Within DFT (PBE), the (0001) trigonal iridium zinc silicide Ir$_2$ZnSi$_2$ surface (P-3m1) (16.5 Å slab) is found to have a surface formation energy of 1.32 J m-2.
the (010) orthorhombic intermetallic Mg$_2$Bi surface (Amm2) (3.5 Å slab) was studied in DFT (PBEsol), where its surface formation energy equals 0.47 J m-2.
the (11-20) trigonal intermetallic FeCoNi surface (P3m1) (3.7 Å slab) was studied in DFT (PBEsol), where its surface formation energy equals 2.67 J m-2.
the (11-20) rhombohedral HfSiC$_2$ surface (R3m) (8.3 Å slab) was studied in DFT (PBE), where its surface formation energy equals 1.45 J m-2.